{"formula": "BiCsSnTe3", "sg": "P2_1/m, #11", "xc": "r2SCAN+rVV10 shifted to the HSE06 gap", "static refractive index n(0)": 3.37, "electronic dielectric constant": 11.3, "index of refraction at 589 nm": 3.74, "long-wavelength birefringence": 0.767, "optical birefringence at 589 nm": 0.688, "direct optical absorption onset E_onset at 1 μm⁻¹ [eV]": 1.30}
{"formula": "Cs3RbNp2Se6", "sg": "C2/m", "xc": "r2SCAN+rVV10 shifted to the HSE06 gap", "static refractive index n(0)": 2.26, "electronic dielectric constant": 5.10, "index of refraction at 589 nm": 2.52, "long-wavelength birefringence": 0.206, "optical birefringence at 589 nm": 0.459, "direct optical absorption onset E_onset at 1 μm⁻¹ [eV]": 1.91}
{"formula": "CeRb2S6Sc2", "sg": "C2/m, #12", "xc": "r2SCAN+rVV10 shifted to the HSE06 gap", "static refractive index n(0)": 2.24, "electronic dielectric constant": 5.00, "index of refraction at 589 nm": 2.40, "long-wavelength birefringence": 0.223, "optical birefringence at 589 nm": 0.324, "direct optical absorption onset E_onset at 1 μm⁻¹ [eV]": 2.81}
{"formula": "BaMg2H6", "sg": "P4/mmm", "xc": "r2SCAN shifted to the HSE06 gap", "static refractive index n(0)": 1.85, "electronic dielectric constant": 3.44, "index of refraction at 589 nm": 1.91, "long-wavelength birefringence": 0.036, "optical birefringence at 589 nm": 0.043, "Abbe number V_d": 22}
{"formula": "K2NaAgF6", "sg": "Fm-3m", "xc": "r2SCAN shifted to the HSE06 gap", "static refractive index n(0)": 1.59, "electronic dielectric constant": 2.51, "index of refraction at 589 nm": 1.64, "Abbe number V_d": 12, "direct optical absorption onset E_onset at 1 μm⁻¹ [eV]": 2.94, "calculated excess of the optical onset over the energy gap [eV]": 0.08}
{"formula": "CrLa3S6", "sg": "Pnnm, #58", "xc": "r2SCAN shifted to the HSE06 gap", "static refractive index n(0)": 2.76, "electronic dielectric constant": 7.62, "index of refraction at 589 nm": 3.13, "long-wavelength birefringence": 0.071, "optical birefringence at 589 nm": 0.226, "direct optical absorption onset E_onset at 1 μm⁻¹ [eV]": 1.80}
{"formula": "BrCl2Tb", "sg": "C2/m, #12", "xc": "r2SCAN+rVV10 shifted to the HSE06 gap", "static refractive index n(0)": 1.78, "electronic dielectric constant": 3.18, "index of refraction at 589 nm": 1.82, "long-wavelength birefringence": 0.050, "optical birefringence at 589 nm": 0.056, "Abbe number V_d": 33}
{"formula": "CsLiO3Pu", "sg": "P2_1/m, #11", "xc": "r2SCAN shifted to the HSE06 gap", "static refractive index n(0)": 1.89, "electronic dielectric constant": 3.57, "index of refraction at 589 nm": 1.96, "long-wavelength birefringence": 0.212, "optical birefringence at 589 nm": 0.285, "Abbe number V_d": 12}